Computed values

Task: estimate the rev-vdW-DF2 on r²SCAN+rVV10 geometries result for one helium atom on suspended monolayer 1H-MoSe$_2$ with a single top-side selenium vacancy (remark: r2SCAN+rVV10 missed its lab check on the few such cases measured; partly strain, at r2SCAN+rVV10's lattice constant).
Answer: permeation transition-state energy relative to the gas phase 4.52 eV and sieving barrier relative to the upper-side physisorption well 4.55 eV

Q: What does RPBE-D3(0) on r²SCAN+rVV10 geometries give for one O$_2$ molecule on pristine freestanding 1L InSe (remark: r2SCAN+rVV10 missed its lab check on the few such cases measured; bonds of the sheet break open; one such state, which may not be the lowest)?
A: The ΔE$_{diss}$ for dissociative adsorption, negative if exothermic from the free gas is -3.07 eV.